{"compound": "clean Ru(0001)", "system": "reaction HfCp(NMe2)3 → C11H22HfN3* + H* (by C-H scission; HfCp(NMe2)3 = (cyclopentadienyl)tris(dimethylamido)hafnium) at a full inhibitor layer of acetylacetone (enol) (bound by Hacac → C5H7O2* + ½ H2; 2.5 per nm²), less one molecule per cell,, slab cell with a surface area of 1.57 nm²", "method": "optB88-vdW//r2SCAN+rVV10", "remark": "not checked against measurements", "saddle-point energy relative to the isolated reactants [eV]": -0.50, "activation barrier from the adsorbed state [eV]": 0.75, "transition-state destabilization by the inhibitor (positive if raised), inhibited minus uninhibited surface at their respective best sites [eV]": 1.68, "reaction energy before product desorption, relative to the separated reactants [eV]": -0.86}
{"compound": "substitutional S on the Se site in freestanding 1T-PtSe2 monolayer", "method": "rev-vdW-DF2", "remark": "not checked against measurements", "formation energy when neutral (from α-S and solid Se) [eV]": -0.04}
{"compound": "an isolated pair of neutral F and Fe atoms", "system": "lowest electronic state found, classical scattering by the repulsive part of the potential, F striking Fe at rest, by laboratory energy", "method": "scalar-relativistic r2SCAN", "remark": "not checked against measurements", "S_n at 134 eV [eV Å²]": 111, "S_n at 402 eV [eV Å²]": 189, "S_n at 1340 eV [eV Å²]": 315, "S_n at 4021 eV [eV Å²]": 422}
{"compound": "4H-SiC", "space_group": "P63mc", "system": "P on C's site next to a vacancy of Si, on the hexagonal site of Si and the quasi-cubic site of C, net spin 1 μB at charge 0 and 0 μB at charge -1", "method": "DD-r2SCAN", "remark": "the same atoms are lower as another defect; the spin is unsure; it has rearranged away from the named sites; the carrier changes its orbital on the way; one vibration describes it poorly; from an extrapolated curve; such barriers missed their lab check, and real ones can be far lower", "ΔE_b for electron capture, q = 0 (classical, from potential energy curves along the configuration coordinate) [eV]": 1.45}